Computed values

HISS predicts that vanadium on the Zr site in a sheet of zirconium disulfide (ZrS2) (V doping level: 25%) (remark: doubtful: the k-mesh, or the interpolation on it, may be too coarse) has a work function φ of 7.33 eV.